Calculated properties

1. Ga4ZnCo (No. 72): r2SCAN meta-GGA average QTAIM charge of Co -0.56 e, average QTAIM charge of Zn 0.01 e, average QTAIM charge of Ga 0.14 e
2. Rb3Tl4Cl8 (C2/m): r²SCAN+rVV10 electron effective mass perpendicular to that direction 13 m_e
3. AlMn3 (No. 139): r2SCAN meta-GGA modulus of rigidity 71.5 GPa, Young's modulus E 173 GPa, Poisson ratio (ν) 0.21, ρ 5.94 g/cm^3, bulk modulus 99.6 GPa, elastic anisotropy (universal index) 1.3
4. Al6GaZn5 (No. 12): r2SCAN meta-GGA width of the hyperbolic region 0.00 eV, absorptive part ε_2 of the interband dielectric function averaged from 800 to 2500 nm 38
5. NpY3Ca2N6 (No. 12): HSE06 hybrid DFT calculated min. direct gap 2.06 eV
6. ZrFeKS3 (No. 63): r2SCAN meta-GGA mean K Bader volume 20.5 Å3, mean Fe Bader volume 12.3 Å3, mean Zr Bader volume 12.9 Å3, mean S Bader volume 28.5 Å3
7. NbTl2Br4Cl2 (No. 12): HSE06 hybrid DFT magnitude of the largest Nb magnetic moment within atomic spheres 0.61 Bohr magnetons
8. CuV9 (No. 65): r2SCAN meta-GGA volume 13.1 Å3/atom
9. BaCaZnSb2 (Cmc21): r²SCAN+rVV10 pressure derivative of the band gap -58.1 meV/GPa, calculated band gap volume deformation potential 2.33 eV, calculated dE_g^dir/d ln V 2.57 eV, bulk modulus 40.0 GPa
10. HfPbRb2S4 (No. 15): r²SCAN+rVV10 occupation n_4p per Rb atom 6.0, barycentre of the filled part of the Rb 4p band referenced to the valence band edge E_v -10.84 eV, occupation n_6s per Pb atom 1.9, barycentre of the filled part of the Pb 6s band referenced to the valence band edge E_v -6.59 eV, occupation n_6p per Pb atom 1.5, occupation n_5d per Hf atom 2.5
11. Ag4Pd5Mg (No. 123): r2SCAN meta-GGA interband imaginary permittivity ε″ at 0.5 eV 8.9, interband imaginary permittivity ε″ at 0.75 eV 16, interband imaginary permittivity ε″ at 1 eV 24, interband imaginary permittivity ε″ at 1.25 eV 25, interband imaginary permittivity ε″ at 1.5 eV 23, interband imaginary permittivity ε″ at 2 eV 16
12. PaRb2Br2Cl4 (No. 139): r²SCAN+rVV10 E_f -2.20 eV/atom
13. Fe2Yb2LiN3 (No. 15): r2SCAN meta-GGA mean Li Bader volume 3.1 Å3, mean Yb Bader volume 15.0 Å3, mean Fe Bader volume 14.3 Å3, mean N Bader volume 13.7 Å3
14. Al5Pt3Ca (No. 62): r2SCAN meta-GGA nearest-neighbour bond length d(Pt–Al) 2.46 angstrom, nearest-neighbour bond length d(Ca–Al) 3.18 angstrom
15. Mo2AlSi3 (P4mm): r2SCAN meta-GGA occupation n_4d per Mo atom 5.6, band center ε_4d − E_F of occupied Mo states -2.31 eV, occupation n_3p per Al atom 2.1, band center ε_3p − E_F of occupied Al states -3.89 eV, occupation n_3p per Si atom 2.6, band center ε_3p − E_F of occupied Si states -3.88 eV
16. Fe6TiGe6 (No. 191): r2SCAN meta-GGA E_f -0.15 eV/atom
17. tetragonal Ni12P5: r2SCAN meta-GGA ρ 7.79 g/cm^3 [measured: density = 7.64 g/cm³ (X-ray)]
18. Ga7IrCa2 (No. 115), iridium-193 Mössbauer spectra: r2SCAN meta-GGA δ(Ir) relative to metallic Ir -0.17 mm/s
19. V2HgTlBr8 (No. 1): r²SCAN+U+rVV10 net magnetic moment μ 0.25 μ_B/atom
20. NpOBr2 (No. 8): r²SCAN+rVV10 occupation n_4p per Br atom 5.2, barycentre of the filled part of the Br 4p band referenced to the valence band edge E_v -2.27 eV
21. BiMnIn2S6 (P21/m): r²SCAN+rVV10 ratio of bulk modulus to shear modulus 2.02, longitudinal elastic wave velocity (v_l) 3.59 km s⁻¹, shear wave velocity 1.96 km s⁻¹, average elastic wave velocity v_m 2.19 km s⁻¹, Debye temperature T_D 225 K, minimum phonon thermal conductivity 0.50 W m⁻¹ K⁻¹
22. Pt3Ga2S2 (R-3m): r2SCAN meta-GGA reflection dip wavelength λ_dip 420 nm, dip reflectance 35 %
23. CuInCrS4 (Imma): r2SCAN meta-GGA ħω_p 1.79 eV, √⟨v_F²⟩ 2.32 ×10⁵ m/s, bulk resistivity × electron mean free path 37.6 ×10⁻¹⁶ Ω m², minimum plasma frequency 1.64 eV, highest plasma frequency ω_p in any direction 1.91 eV, product of resistivity and electron mean free path along the most favourable axis 34.0 ×10⁻¹⁶ Ω m²
24. CoAgKBr4 (No. 82): r²SCAN+U+rVV10 occupation n_3p per K atom 6.0, barycentre of the filled part of the K 3p band referenced to the valence band edge E_v -12.53 eV, occupation n_4d per Ag atom 9.9, barycentre of the filled part of the Ag 4d band referenced to the valence band edge E_v -1.88 eV, occupation n_3d per Co atom 7.3, barycentre of the filled part of the Co 3d band referenced to the valence band edge E_v -3.88 eV
25. AgClO4·H2O (Pbca): r²SCAN+rVV10 calculated band gap 3.42 eV
26. Al2Ca6Sb (No. 71): r2SCAN meta-GGA E_f -0.40 eV/atom
27. AlMnLa3S7 (No. 173): r2SCAN meta-GGA valence-band separation E_v1 − E_v2 within the VBM spin channel 0.00 eV
28. ZnAuCa2 (No. 38): r2SCAN meta-GGA product of resistivity and electron mean free path along the least favourable axis 22.9 ×10⁻¹⁶ Ω m²
29. MgCu2-type V2Zr: r2SCAN meta-GGA DOS(E_F) 1.42 per eV per atom
30. AgPH2Se2 (No. 12): r²SCAN+rVV10 m*_e (∥ layers) 0.44 m_e, electron DOS mass m_de 0.81 m_e, effective density of states for electrons at T = 300 K 1.8e+19 per cm³, energy difference between the first and second conduction bands 0.76 eV, m_h 0.87 m_e, in-plane m_h* 0.71 m_e
31. HoLa2Tl3Se6 (No. 12): r²SCAN+rVV10 shifted to the HSE06 gap refractive index n_b at 589 nm 2.91, real part of the refractive index for E ∥ a at 589 nm 2.91, index of refraction at 589 nm for light polarized perpendicular to the ab-plane 2.96
32. Ga2FeHf6 (No. 189): r2SCAN meta-GGA calculated band-gap energy (incl. SOC) 0.00 eV